DFT results

Within DFT-r2SCAN, SiGe2 (space group C2221) is found to have a mixing energy relative to Ge and Si in the P43212 structure of 20.59 meV/atom.